{"formula": "CoO2", "sg": "Pnnm", "xc": "r²SCAN+U", "bulk modulus [GPa]": 247}
{"formula": "TaHoN2", "sg": "P6_3/mmc", "xc": "r²SCAN", "bulk modulus [GPa]": 269}
{"formula": "MgCsBr3", "sg": "P6_3/mmc", "xc": "r²SCAN+rVV10", "bulk modulus [GPa]": 18}
{"formula": "SrMg2Ag", "sg": "Cmcm", "xc": "r²SCAN", "bulk modulus [GPa]": 33}
{"formula": "SnZrY", "sg": "P4/nmm", "xc": "r²SCAN", "bulk modulus [GPa]": 79}
{"formula": "Ta3P", "sg": "P42/n", "xc": "r²SCAN", "bulk modulus [GPa]": 231}
{"formula": "Ga2NiGd", "sg": "Cmcm", "xc": "r²SCAN", "bulk modulus [GPa]": 96}
{"formula": "Cd3Hf3O", "sg": "Fd-3m", "xc": "r²SCAN+rVV10", "bulk modulus [GPa]": 131}
{"formula": "GaSrGe", "sg": "P6_3/mmc", "xc": "r²SCAN", "bulk modulus [GPa]": 51}
{"formula": "C14 Fe2W", "xc": "r²SCAN", "bulk modulus [GPa]": 228}
{"formula": "GaCo2Y6", "sg": "Immm", "xc": "r²SCAN", "bulk modulus [GPa]": 53}
{"formula": "CaC2O4", "sg": "Pmna", "xc": "r²SCAN", "bulk modulus [GPa]": 52}
{"formula": "H12O4HfRuF12", "sg": "P-1", "xc": "r²SCAN+rVV10", "bulk modulus [GPa]": 16}
{"formula": "Eu7Er8TiTe16", "sg": "R-3m", "xc": "r²SCAN+rVV10", "bulk modulus [GPa]": 55}
{"formula": "wurtzite MnO", "xc": "r²SCAN+U", "bulk modulus [GPa]": 118, "lab value": "MnO (rock salt, Fm-3m): bulk modulus 147.27 GPa (296 K, adiabatic, pulse ultrasonics)"}
{"formula": "CuTi2N", "sg": "P6_3/mmc", "xc": "r²SCAN", "bulk modulus [GPa]": 168}
{"formula": "Y4N3", "sg": "R-3m", "xc": "r²SCAN", "bulk modulus [GPa]": 114}
{"formula": "FeMnZr", "sg": "Amm2", "xc": "GGA-PBEsol", "bulk modulus [GPa]": 181}
{"formula": "La8Si5ON14", "sg": "P-1", "xc": "r²SCAN", "bulk modulus [GPa]": 134}
{"formula": "ZnSb2O6", "sg": "P4_2/mnm", "xc": "r²SCAN", "bulk modulus [GPa]": 197}
{"formula": "GdScO3", "sg": "Pnma", "xc": "r²SCAN+rVV10", "bulk modulus [GPa]": 182}
{"formula": "ZnPd6Ta", "sg": "P4/mmm", "xc": "r²SCAN", "bulk modulus [GPa]": 191}
{"formula": "BeZrSi", "sg": "P6_3/mmc", "xc": "r²SCAN", "bulk modulus [GPa]": 145}
{"formula": "Sc2Ge2O7", "sg": "Fd-3m", "xc": "r²SCAN+rVV10", "bulk modulus [GPa]": 239}